DFT results

tetragonal Pd12AgBi3 (P4/mmm, no. 123) by r²SCAN => Pd 4d projected DOS at the Fermi level (states/eV per Pd atom) 0.27, Ag 4d projected DOS at the Fermi level (states/eV per Ag atom) 0.079, Bi 6s projected DOS at the Fermi level (states/eV per Bi atom) 0.032, Bi 6p projected DOS at the Fermi level (states/eV per Bi atom) 0.28
monoclinic YIrAl11 (C2/m, no. 12) by r²SCAN => Y 4d projected DOS at the Fermi level (states/eV per Y atom) 0.65, Ir 5d projected DOS at the Fermi level (states/eV per Ir atom) 0.35, Al 3p projected DOS at the Fermi level (states/eV per Al atom) 0.23
tetragonal ScNb2Ge2 (P4/mbm, no. 127) by r²SCAN => Sc 3d projected DOS at the Fermi level (states/eV per Sc atom) 0.35, Nb 4d projected DOS at the Fermi level (states/eV per Nb atom) 0.69, Ge 4s projected DOS at the Fermi level (states/eV per Ge atom) 0.007, Ge 4p projected DOS at the Fermi level (states/eV per Ge atom) 0.058
monoclinic Y4BiAs2Te (P2/m, no. 10) by r2SCAN+rVV10 => Y 4d projected DOS at the Fermi level (states/eV per Y atom) 0.42, Bi 6s projected DOS at the Fermi level (states/eV per Bi atom) 0.002, Bi 6p projected DOS at the Fermi level (states/eV per Bi atom) 0.10, As 4s projected DOS at the Fermi level (states/eV per As atom) 0.003, As 4p projected DOS at the Fermi level (states/eV per As atom) 0.053, Te 5s projected DOS at the Fermi level (states/eV per Te atom) 0.002
Ni5Ga2Al (Cmmm) by r²SCAN => Ni 3d projected DOS at the Fermi level (states/eV per Ni atom) 0.53, Ga 4s projected DOS at the Fermi level (states/eV per Ga atom) 0.027, Ga 4p projected DOS at the Fermi level (states/eV per Ga atom) 0.28, Al 3p projected DOS at the Fermi level (states/eV per Al atom) 0.17
monoclinic Ba5PdAg (P2_1/m, no. 11) by r²SCAN => Ba 5d projected DOS at the Fermi level (states/eV per Ba atom) 0.67, Pd 4d projected DOS at the Fermi level (states/eV per Pd atom) 0.029, Ag 4d projected DOS at the Fermi level (states/eV per Ag atom) 0.017
rhombohedral Mn4Cr3Se8 (R-3m, no. 166) by r²SCAN => Mn 3d projected DOS at the Fermi level (states/eV per Mn atom) 0.069, Cr 3d projected DOS at the Fermi level (states/eV per Cr atom) 0.83, Se 4p projected DOS at the Fermi level (states/eV per Se atom) 0.16
CaCe3P4 (Cmmm) by r²SCAN => Ca 3d projected DOS at the Fermi level (states/eV per Ca atom) 0.048, Ce 5d projected DOS at the Fermi level (states/eV per Ce atom) 0.11, Ce 4f projected DOS at the Fermi level (states/eV per Ce atom) 3.82, P 3p projected DOS at the Fermi level (states/eV per P atom) 0.023
monoclinic Ba6Rh2As (C2/m, no. 12) by r2SCAN+rVV10 => Ba 5d projected DOS at the Fermi level (states/eV per Ba atom) 0.46, Rh 4d projected DOS at the Fermi level (states/eV per Rh atom) 0.19, As 4s projected DOS at the Fermi level (states/eV per As atom) 0.005, As 4p projected DOS at the Fermi level (states/eV per As atom) 0.18
La6PdSn2 (P-62m) by r²SCAN => La 5d projected DOS at the Fermi level (states/eV per La atom) 0.97, La 4f projected DOS at the Fermi level (states/eV per La atom) 0.095, Pd 4d projected DOS at the Fermi level (states/eV per Pd atom) 0.13, Sn 5s projected DOS at the Fermi level (states/eV per Sn atom) 0.018, Sn 5p projected DOS at the Fermi level (states/eV per Sn atom) 0.26
Li6Au5Zn (C2/m) by r²SCAN => Au 5d projected DOS at the Fermi level (states/eV per Au atom) 0.057, Zn 3d projected DOS at the Fermi level (states/eV per Zn atom) 0.004
rhombohedral CaPdZnGa (R3m, no. 160) by r²SCAN => Ca 3d projected DOS at the Fermi level (states/eV per Ca atom) 0.44, Pd 4d projected DOS at the Fermi level (states/eV per Pd atom) 0.23, Zn 3d projected DOS at the Fermi level (states/eV per Zn atom) 0.011, Ga 4s projected DOS at the Fermi level (states/eV per Ga atom) 0.039, Ga 4p projected DOS at the Fermi level (states/eV per Ga atom) 0.87
tetragonal Cu5Au2Si (I4/mmm, no. 139) by r²SCAN => Cu 3d projected DOS at the Fermi level (states/eV per Cu atom) 0.10, Au 5d projected DOS at the Fermi level (states/eV per Au atom) 0.090, Si 3p projected DOS at the Fermi level (states/eV per Si atom) 0.48
BaTa4O6 (P4/mmm) by r²SCAN => Ba 5d projected DOS at the Fermi level (states/eV per Ba atom) 0.029, Ta 5d projected DOS at the Fermi level (states/eV per Ta atom) 0.40, O 2p projected DOS at the Fermi level (states/eV per O atom) 0.035
cubic YAgAuZn (F-43m, no. 216) by r²SCAN => Y 4d projected DOS at the Fermi level (states/eV per Y atom) 1.52, Ag 4d projected DOS at the Fermi level (states/eV per Ag atom) 0.053, Au 5d projected DOS at the Fermi level (states/eV per Au atom) 0.097, Zn 3d projected DOS at the Fermi level (states/eV per Zn atom) 0.011
Ag8Ga2Sn (Imm2) by r²SCAN => Ag 4d projected DOS at the Fermi level (states/eV per Ag atom) 0.055, Ga 4s projected DOS at the Fermi level (states/eV per Ga atom) 0.084, Ga 4p projected DOS at the Fermi level (states/eV per Ga atom) 0.53, Sn 5s projected DOS at the Fermi level (states/eV per Sn atom) 0.074, Sn 5p projected DOS at the Fermi level (states/eV per Sn atom) 0.60